With PBEsol, we obtain for Yb2Eu2Bi2O (I4/mmm, no. 139) (under biaxial strain of +3% in the (001) plane) (remark: 4f moments left out) a net spin moment of 2.0 μB per atom.